Sn$_{7}$Os$_{3}$ (Im$\bar{3}$m), r2SCAN structure by r2SCAN -> product ρλ of resistivity and mean free path (constant mean free path) 23.7 ×10⁻¹⁶ Ω m²
atomic O adsorbed on bare β-Mo2N(001), coverage 0.69 per nm² by r2SCAN+rVV10 (remark: the surface is metastable, as it has a lower form) -> net Bader charge on the adsorbate -1.11 e, work function change on adsorption 0.07 eV, magnitude of the adsorbate's Hirshfeld spin moment 0.00 μB
SiH$_{3}$SiHSiH$_{3}$ surface species on tetragonal MoSi$_{2}$(110) with Mo and Si in the outermost layer by optB88-vdW//rev-vdW-DF2 (remark: the same calculation in rev-vdW-DF2 missed its lab check; an adsorbate has partly split; some starts fell apart, so it may be short-lived) -> formation energy (against SiH4(g) and H2(g)) -2.55 eV
gas-phase reaction Sn(NEt2)2 → Sn(NHEt)(NEt2) + C2H4 by ωB97M(2)//PBE0-D3(BJ) (remark: not checked against measurements) -> activation enthalpy at 298 K (one step) 255.8 kJ/mol
gas-phase abstraction reaction of MoCl$_{5}$ with CH$_{3}$ to give MoCl$_{4}$ and CH$_{3}$Cl by PW6B95-D3(BJ)//ωB97X-D3(BJ) (remark: the same calculation in ωB97M-V missed its lab check on transition metals' reaction enthalpies) -> reaction enthalpy at 298 K -174.7 kJ/mol
CuAu-ordered Ga$_{0.5}$Al$_{0.5}$As (P$\bar{4}$m2), titanium atom occupying an aluminum lattice site, an ordered alloy by HSE06 -> distance from the Ti atom to its nearest neighbour, As (charge -1) 2.54 Å, displacement of the Ti atom from the lattice site (charge -1) 0.01 Å
gaseous SbBr3, name: antimony tribromide by ωB97X-D3(BJ) -> harmonic wavenumber (mode 1 of 6 in ascending order) 80 cm-1, harmonic wavenumber (mode 2 of 6 in ascending order) 81 cm-1, harmonic wavenumber (mode 3 of 6 in ascending order) 106 cm-1, harmonic wavenumber (mode 4 of 6 in ascending order) 270 cm-1, harmonic wavenumber (mode 5 of 6 in ascending order) 270 cm-1, harmonic wavenumber (mode 6 of 6 in ascending order) 278 cm-1
gas-phase formation of SiH$_{3}$SiHI$_{2}$ and SiH$_{4}$ from SiH$_{2}$I$_{2}$ and Si$_{2}$H$_{6}$ by silylation by transition-state theory with Eckart tunneling on PW6B95-D3(BJ)//ωB97X-D3(BJ) (remark: not checked against measurements) -> log10 of the rate constant in cm³ molecule⁻¹ s⁻¹ (100 °C, high-pressure limit) -45.8, log10 of the rate constant in cm³ molecule⁻¹ s⁻¹ (200 °C, high-pressure limit) -39.3, log10 of the rate constant in cm³ molecule⁻¹ s⁻¹ (300 °C, high-pressure limit) -35.0, log10 of the rate constant in cm³ molecule⁻¹ s⁻¹ (400 °C, high-pressure limit) -31.9
wurtzite aluminium nitride, strontium atom occupying an aluminum lattice site, charge -1 by r2SCAN + T-matrix (remark: not checked against measurements; the defect's scattering is probably a little low; a weak resonance can come from the cell's size) -> resonant phonon-scattering frequency 3.3 THz
TiO$_{2}$ (rutile), (110) film strained 50% of the way to the lattice of RuO2, space group Cmm2 by DD-PBE0 on r2SCAN+rVV10 geometries (remark: not checked against measurements) -> calculated band gap 3.02 eV
α-cristobalite SiO$_{2}$(101) surface with 4.9 single silanol groups/nm², reaction O-TaCl4* + H → O-TaCl3* + HCl (ligand's removal by a hydrogen atom; following O-H* + TaCl5 → O-TaCl4* + HCl; the grafted Ta is bonded to one O and one OH of the surface), 1.63 nm² cell by rev-vdW-DF2//r2SCAN+rVV10 (remark: not checked against measurements; no other adsorption site was searched) -> adsorption energy before reaction (negative if bound) -0.07 eV
amorphous TiO2 with 4.1 OH per nm², HfCl4 adsorbed on a full inhibitor layer of (dimethylamino)trimethylsilane (bound by SiMe3(NMe2) + H* → SiC3H9* + C2H7N; 3.4 per nm²), 1.46 nm² cell, gas at 10 Pa by transition-state theory on r2SCAN+rVV10 (remark: not checked against measurements; it binds more strongly between the inhibitors; one patch of a glass that a learned potential made; rates may be too high at low temperature; with estimated vibrations) -> log10 of the equilibrium fractional coverage by the intact molecule, ignoring reactions (250 °C) -9.2
pristine Rh(111), Si atom (bonded to N and 3 C) of intact adsorbed SiMe3(NMe2), coverage 1.01 per nm² by RPBE ΔSCF on r2SCAN+rVV10 geometries (remark: not checked against measurements; the hole is probably overscreened in this small cell) -> core-level Si 2p3/2 binding-energy shift (relative to Si bonded to N and 3 C in gaseous SiMe3(NMe2), after adding the adsorbate-free surface's work function) 0.16 eV
tetragonal polymorph of HfO$_{2}$ (P42/nmc) with 12.5% of its cation sites taken by Sc and 12.5% by Ta, stress-free, one quasi-random Hf24Sc4Ta4O64 cell by HSE06 (remark: not checked against measurements; the tetragonal cell is distorted, and is tetragonal only on average) -> calculated band gap (counting any defect levels) 5.49 eV
InP (indium monophosphide) (F$\bar{4}$3m), slip by 1/2[1$\bar{1}$0] on the (111) plane, in the shuffle set, with 2×10²⁰ free holes per cm³ by r2SCAN (remark: not checked against measurements) -> unstable stacking fault energy (relaxed only along the normal) 1012 mJ/m², fraction of the slip at the energy's maximum (relaxed only along the normal) 0.5, greatest restoring stress (relaxed only along the normal) 8.15 GPa
single F_Al defect 5.4 Å beneath the Al-terminated Al$_{3}$Ti(110) surface, F relaxes off the site by r2SCAN+rVV10 on rescaled rev-vdW-DF2 geometries (remark: the same calculation in rev-vdW-DF2 missed its lab check on pure metals) -> substitution energy (F taken from gaseous HF minus ½ H2, Al returned to solid Al) 2.24 eV
manganese–bismuth neutral-atom pair in isolation, lowest electronic state found, relative to the separate atoms by scalar-relativistic MP2 (remark: not checked against measurements; lacks spin-orbit coupling, which matters here) -> interaction energy (1.8 Å apart) 7.130 eV, interaction energy (2 Å apart) 2.952 eV, interaction energy (2.2 Å apart) 0.877 eV, interaction energy (2.4 Å apart) 0.090 eV
gas-phase reaction MoHCl$_{3}$⁻ → MoHCl$_{2}$⁻ + Cl by ωB97M-V//ωB97X-D3(BJ) (remark: not checked against measurements) -> dissociation energy at 0 K 3.93 eV
orthorhombic perovskite sodium metatantalate (Pnma) by LDA (remark: the same calculation in r2SCAN+rVV10 missed its lab check; the soft mode is very sensitive to the pseudopotentials) -> static dielectric constant (at 0 K) 112.0
substitutional F on the O site in amorphous In-Zn-O (In:Zn = 5:1), at an O site originally bonded to In at 2.04 Å, In at 2.06 Å, In at 2.08 Å by HSE06 (relaxed in HSE06) (remark: a learned potential made the glass; not checked against measurements; one site in one model; the ion has left its site, so it's more like an interstitial near a neutral vacancy; a lower form of another sort isn't counted) -> transition level below conduction band (+1/-1) -0.71 eV
the gas-phase dissociation CoCp⁺ → Co⁺ + Cp by ωB97M-V//ωB97X-D3(BJ) (remark: not checked against measurements; unsure, as CCSD(T) disagrees) -> dissociation energy at 0 K 3.59 eV
P21/c HfO$_{2}$ with 6.25% of the cations replaced by La, charge-balanced by O vacancies at 1.56% site concentration, clamped to the polar phase's (111) plane at +1% biaxial strain, in its own lowest orientation, one quasi-random Hf30La2O63 cell by PBEsol (remark: not checked against measurements) -> shortest edge of the pseudocubic cell 4.945 Å, middle edge of the pseudocubic cell 5.104 Å, longest edge of the pseudocubic cell 5.302 Å
near-interface H_i at the GaN(0001)/pseudomorphic Al$_{0.5}$Ga$_{0.5}$N interface, 2.4 Å into the Al0.5Ga0.5N from interface 1, the Ga face, (0001), of GaN against Al0.5Ga0.5N, bonded to 1 N at charge +1, bonded to 2 Al + 1 Ga at charge -1 by HSE06 (remark: one site in one model; its depth differs with its charge) -> net spin moment (charge state +1) 0.00 μB, length of the H atom's shortest bond, to N (charge state +1) 1.007 Å, intrinsic atomic orbital (IAO) charge of the H atom (charge state +1) 0.24 e
Si-Si scission by F⁻(aq) (Si model cluster: Si(OH)$_{3}$-SiH$_{3}$), 4 further explicit waters, etchant at 1 mol/L, associative path by B3LYP-D4/C-PCM (remark: this method missed its lab check) -> Gibbs energy rise at 25 °C (between the two points that set ωB97M-V's barrier) 66.7 kJ/mol
C at the coherent Rh(111)/Ru(0001) interface, one solute atom per 0.75 nm², matched at 1:1 surface cells, rotated by 0°, Ru strained by -0.6% and -0.6% by PBEsol (remark: the same calculation in r2SCAN missed its lab check; an idealized interface, with no sites tried inside the Ru; the conductor would break within itself first) -> Rice-Wang change in the work of separation per solute atom (negative if embrittling) (solute on the Ru fracture surface) -0.78 eV
Si(100)-(2×1) with every dimer capped by one OH and one H, the OH groups aligned on one side of the row, surface Si atom (bonded to O and 2 Si, and to O of the adsorbate; 1.4 Å below the adsorbate-free surface's top heavy atom) beside reacted MeCHO (inserted into a surface Si-Si bond), coverage 0.85 per nm² by HSE06 ΔSCF on r2SCAN+rVV10 geometries (remark: other products may be lower) -> core-level Si 2p3/2 binding energy (from the vacuum level of the adsorbate-free surface, calibrated to one measured line) 105.30 eV, core-level Si 2p3/2 binding-energy shift (relative to the substrate's own line) 1.62 eV
Al(111) slab, initially bare, with F surface coverage of 10.9 atoms per square nanometre, removal of one surface atom as AlF(g), 0.83 nm² cell by rev-vdW-DF2//r2SCAN+rVV10 (remark: not checked against measurements; a rebuilt layer, which a real surface needn't reach; an upper bound) -> removal energy (at the easiest site found, with any ligands taken from the surface) 1.89 eV
the reaction CH3* → CH2* + H* on Ru(0001) precovered with 6.9 CH3 per nm², 1.02 nm² cell by RPBE//rev-vdW-DF2 (remark: not checked against measurements) -> reaction energy (each species adsorbed separately) 0.44 eV
wurtzite AlN alloyed with Ti at 4.17% of the metal sites and C at 4.17% of the non-metal sites, stress-free, one quasi-random Al46Ti2C2N46 cell, lowest unconstrained path found for polarization reversal in 48 formula units by r2SCAN (remark: not checked against measurements) -> switching barrier 87.2 meV per formula unit
amorphous Al2O3 with 7.2 OH per nm², reaction O-H* + MoO2Cl2 → O-MoO2Cl* + HCl at a full inhibitor layer of isopropanol (bound by iPrOH + OH* → C3H7O* + H2O; 3.6 per nm²), less one molecule per cell,, 1.11 nm² cell, gas at 10 Pa by transition-state theory on optB88-vdW//r2SCAN+rVV10 (remark: not checked against measurements; one patch of a glass that a learned potential made; the slab has a lower form; with estimated vibrations) -> log10 of the net rate per site in s⁻¹, ignoring competing reactions (250 °C) 1.3, log10 of the net rate per site in s⁻¹, ignoring competing reactions (400 °C) 0.8, log10 of the net rate per site in s⁻¹, ignoring competing reactions (550 °C) 0.5
charge-compensated Ta-doped polar orthorhombic ZrO$_{2}$ (Pca2_1) with Ta on 12.5% and vacancies on 3.12% of the cation sites, stress-free, one quasi-random Zr27Ta4O64 cell, uniform polarization reversal through the tetragonal structure by HSE06 on r2SCAN+rVV10 geometries -> calculated band gap (at the transition state) 5.17 eV
gaseous SeF2, name: selenium difluoride by binary-encounter-Bethe (BEB) theory on Hartree-Fock orbitals with an ωB97M-V threshold (remark: not checked against measurements) -> electron-impact ionization rate coefficient (Maxwellian electrons, kT = 2 eV) 1.2e-16 m³/s, electron-impact ionization rate coefficient (Maxwellian electrons, kT = 3 eV) 9.3e-16 m³/s, electron-impact ionization rate coefficient (Maxwellian electrons, kT = 5 eV) 5.7e-15 m³/s, electron-impact ionization rate coefficient (Maxwellian electrons, kT = 10 eV) 3.1e-14 m³/s